compound	system	method	remark	result
corundum (Al2O3)	Hf atom occupying an Al lattice site (HfAl), defect charge of +1	r²SCAN	such values missed their lab check, which had only other elements	Al 2p XPS binding energy shift from the pristine host (initial-state approximation, one atom 2.8 Å away from the defect center) 0.55 eV; initial-state Al 2p core-level binding-energy shift relative to the perfect crystal, averaged over 3 atoms 2.9 Å from the defect center 0.52 eV; initial-state Al 2p core-level binding-energy shift relative to the perfect crystal, averaged over 2 atoms 3.3 Å from the defect center 0.38 eV
AlN	Sr atom occupying an Al lattice site (SrAl), defect charge of -1	r²SCAN	such values missed their lab check, which had only other elements	Al 2p XPS binding energy shift from the pristine host (initial-state approximation, one atom 3.1 Å away from the defect center) -0.50 eV; mean Al 2p BE shift vs. defect-free bulk in the initial-state approximation (9 atoms 3.2 Å from the defect centre, lower-valued of 2 groups at this distance) -0.65 eV; average initial-state Al 2p core-level shift (CLS, binding-energy scale) from pristine bulk for 2 atoms in the shell 3.2 Å from the defect center, higher in value of the shell's 2 environments -0.52 eV